Calculated properties

[r2SCAN meta-GGA] Mg3SeO6 (space group R-3): rms displacement at 298 K (Mg, c) = 0.071 Å, rms displacement at 298 K (Mg, perpendicular to c) = 0.069 Å, rms displacement at 298 K (Se, c) = 0.052 Å, rms displacement at 298 K (Se, perpendicular to c) = 0.050 Å, rms displacement at 298 K (O, c) = 0.070 Å, rms displacement at 298 K (O, perpendicular to c) = 0.069 Å
[r2SCAN+U] AuFeO₄ (space group I4₁md): rms displacement at 298 K (Fe, c) = 0.057 Å, rms displacement at 298 K (Fe, perpendicular to c) = 0.067 Å, rms displacement at 298 K (Au, c) = 0.046 Å, rms displacement at 298 K (Au, perpendicular to c) = 0.049 Å, rms displacement at 298 K (O, c) = 0.064 Å, rms displacement at 298 K (O, perpendicular to c) = 0.089 Å
[r2SCAN meta-GGA] Be₂CdSe₃ (space group Fdd2): rms displacement at 298 K (Se, a) = 0.089 Å, rms displacement at 298 K (Se, b) = 0.087 Å, rms displacement at 298 K (Se, c) = 0.090 Å
[r2SCAN meta-GGA] SnHgCu₂Se₃S (space group Cm): rms displacement at 298 K (Cu, a) = 0.145 Å, rms displacement at 298 K (Cu, b) = 0.135 Å, rms displacement at 298 K (Cu, c) = 0.148 Å, rms displacement at 298 K (Hg, a) = 0.164 Å, rms displacement at 298 K (Hg, b) = 0.151 Å, rms displacement at 298 K (Hg, c) = 0.154 Å
[r2SCAN+U] Ba2LaMoO6 (space group P21/c): rms displacement at 298 K (Mo, a) = 0.063 Å, rms displacement at 298 K (Mo, b) = 0.062 Å, rms displacement at 298 K (Mo, c) = 0.064 Å, rms displacement at 298 K (O, a) = 0.116 Å, rms displacement at 298 K (O, b) = 0.124 Å, rms displacement at 298 K (O, c) = 0.116 Å
[r2SCAN+U] Mn₂K₂RbF₇ (space group I4/mmm): rms displacement at 298 K (F, c) = 0.139 Å, rms displacement at 298 K (F, perpendicular to c) = 0.158 Å
[r2SCAN meta-GGA] CaB₄S₇ (space group Pmn2₁): rms displacement at 298 K (Ca, a) = 0.140 Å, rms displacement at 298 K (Ca, b) = 0.130 Å, rms displacement at 298 K (Ca, c) = 0.172 Å, rms displacement at 298 K (B, a) = 0.078 Å, rms displacement at 298 K (B, b) = 0.078 Å, rms displacement at 298 K (B, c) = 0.077 Å
[r2SCAN meta-GGA] ZnCa₂AsN (space group P2₁/m): rms displacement at 298 K (As, a) = 0.090 Å, rms displacement at 298 K (As, b) = 0.077 Å, rms displacement at 298 K (As, c) = 0.107 Å, rms displacement at 298 K (N, a) = 0.080 Å, rms displacement at 298 K (N, b) = 0.091 Å, rms displacement at 298 K (N, c) = 0.099 Å
[r2SCAN+U] Y₂CoS₂O₁₄Te₂ (space group P1̄): rms displacement at 298 K (Y, a) = 0.086 Å, rms displacement at 298 K (Y, b) = 0.080 Å, rms displacement at 298 K (Y, c) = 0.084 Å, rms displacement at 298 K (Co, a) = 0.085 Å, rms displacement at 298 K (Co, b) = 0.088 Å, rms displacement at 298 K (Co, c) = 0.083 Å
[r2SCAN meta-GGA] Bi₄CaSi₃O₁₃ (space group P6₃): rms displacement at 298 K (Ca, c) = 0.078 Å, rms displacement at 298 K (Ca, perpendicular to c) = 0.115 Å, rms displacement at 298 K (Bi, c) = 0.081 Å, rms displacement at 298 K (Bi, perpendicular to c) = 0.086 Å, rms displacement at 298 K (Si, c) = 0.078 Å, rms displacement at 298 K (Si, perpendicular to c) = 0.072 Å
[r2SCAN meta-GGA] Na₂BO₄H₄Cl (space group P4/nmm): rms displacement at 298 K (Na, c) = 0.124 Å, rms displacement at 298 K (Na, perpendicular to c) = 0.127 Å, rms displacement at 298 K (H, c) = 0.165 Å, rms displacement at 298 K (H, perpendicular to c) = 0.178 Å, rms displacement at 298 K (B, c) = 0.094 Å, rms displacement at 298 K (B, perpendicular to c) = 0.103 Å
[r2SCAN+U] Mn₃LaBa₄O₁₂ (space group R3̄m): rms displacement at 298 K (O, c) = 0.117 Å, rms displacement at 298 K (O, perpendicular to c) = 0.107 Å
[r2SCAN meta-GGA] RuLa₂BaO₇ (space group P2₁/c): rms displacement at 298 K (Ba, a) = 0.087 Å, rms displacement at 298 K (Ba, b) = 0.095 Å, rms displacement at 298 K (Ba, c) = 0.086 Å, rms displacement at 298 K (La, a) = 0.078 Å, rms displacement at 298 K (La, b) = 0.076 Å, rms displacement at 298 K (La, c) = 0.072 Å
[r2SCAN+U] PtFeBiO₆ (space group P3̄1c): rms displacement at 298 K (Bi, c) = 0.057 Å, rms displacement at 298 K (Bi, perpendicular to c) = 0.059 Å, rms displacement at 298 K (Fe, c) = 0.076 Å, rms displacement at 298 K (Fe, perpendicular to c) = 0.062 Å, rms displacement at 298 K (Pt, c) = 0.057 Å, rms displacement at 298 K (Pt, perpendicular to c) = 0.050 Å
[r2SCAN+U] Sc3CrO6 (space group R-3): rms displacement at 298 K (Sc, c) = 0.062 Å, rms displacement at 298 K (Sc, perpendicular to c) = 0.059 Å, rms displacement at 298 K (Cr, c) = 0.057 Å, rms displacement at 298 K (Cr, perpendicular to c) = 0.054 Å, rms displacement at 298 K (O, c) = 0.072 Å, rms displacement at 298 K (O, perpendicular to c) = 0.068 Å
[r2SCAN+U] Cr₂PO₄I (space group P2₁/c): rms displacement at 298 K (Cr, a) = 0.091 Å, rms displacement at 298 K (Cr, b) = 0.098 Å, rms displacement at 298 K (Cr, c) = 0.074 Å, rms displacement at 298 K (P, a) = 0.070 Å, rms displacement at 298 K (P, b) = 0.069 Å, rms displacement at 298 K (P, c) = 0.059 Å
[r2SCAN meta-GGA] ZnSrAs₂O₇ (space group P2₁/c): rms displacement at 298 K (Sr, a) = 0.083 Å, rms displacement at 298 K (Sr, b) = 0.095 Å, rms displacement at 298 K (Sr, c) = 0.098 Å, rms displacement at 298 K (Zn, a) = 0.086 Å, rms displacement at 298 K (Zn, b) = 0.086 Å, rms displacement at 298 K (Zn, c) = 0.093 Å
[r2SCAN+rVV10] Ba₆TeS₄ (space group Cmcm): rms displacement at 298 K (Ba, a) = 0.104 Å, rms displacement at 298 K (Ba, b) = 0.113 Å, rms displacement at 298 K (Ba, c) = 0.115 Å, rms displacement at 298 K (Te, a) = 0.102 Å, rms displacement at 298 K (Te, b) = 0.127 Å, rms displacement at 298 K (Te, c) = 0.156 Å
[r2SCAN+U] CoCa₂F₆ (space group P2₁/c): rms displacement at 298 K (F, a) = 0.114 Å, rms displacement at 298 K (F, b) = 0.111 Å, rms displacement at 298 K (F, c) = 0.117 Å
[r2SCAN meta-GGA] MoBaO₄ (space group I4₁/amd): rms displacement at 298 K (Ba, c) = 0.086 Å, rms displacement at 298 K (Ba, perpendicular to c) = 0.134 Å, rms displacement at 298 K (Mo, c) = 0.084 Å, rms displacement at 298 K (Mo, perpendicular to c) = 0.131 Å, rms displacement at 298 K (O, c) = 0.123 Å, rms displacement at 298 K (O, perpendicular to c) = 0.169 Å
[r2SCAN meta-GGA] Sn₄Pt (space group Ccce): rms displacement at 298 K (Pt, a) = 0.082 Å, rms displacement at 298 K (Pt, b) = 0.094 Å, rms displacement at 298 K (Pt, c) = 0.082 Å, rms displacement at 298 K (Sn, a) = 0.097 Å, rms displacement at 298 K (Sn, b) = 0.100 Å, rms displacement at 298 K (Sn, c) = 0.098 Å
[r2SCAN+U] VMnSbO₆ (space group Pbcn): rms displacement at 298 K (Mn, a) = 0.075 Å, rms displacement at 298 K (Mn, b) = 0.077 Å, rms displacement at 298 K (Mn, c) = 0.075 Å, rms displacement at 298 K (V, a) = 0.064 Å, rms displacement at 298 K (V, b) = 0.061 Å, rms displacement at 298 K (V, c) = 0.056 Å
[r2SCAN+rVV10] MoWSe₃S (space group P6̄m2): rms displacement at 298 K (W, c) = 0.064 Å, rms displacement at 298 K (W, perpendicular to c) = 0.063 Å, rms displacement at 298 K (Mo, c) = 0.065 Å, rms displacement at 298 K (Mo, perpendicular to c) = 0.065 Å, rms displacement at 298 K (Se, c) = 0.070 Å, rms displacement at 298 K (Se, perpendicular to c) = 0.074 Å
[r2SCAN meta-GGA] AlYSr₂S₅ (space group Cmc2₁): rms displacement at 298 K (Sr, a) = 0.089 Å, rms displacement at 298 K (Sr, b) = 0.123 Å, rms displacement at 298 K (Sr, c) = 0.112 Å, rms displacement at 298 K (Y, a) = 0.079 Å, rms displacement at 298 K (Y, b) = 0.094 Å, rms displacement at 298 K (Y, c) = 0.097 Å